First-principles data

We ran PET-OMAD-S (machine-learned potential) on a sheet of Sn4S5Se3 (Cm) (1 layer) (remark: doubtful: it includes the strain energy of another functional's geometry) and found that its ΔHf is -0.4 eV atom⁻¹.